Computed values

When CdHg2STe2 (100) in Cmc2_1 (13.3 Å slab) is calculated with r²SCAN, the surface energy is 0.1 J/m2.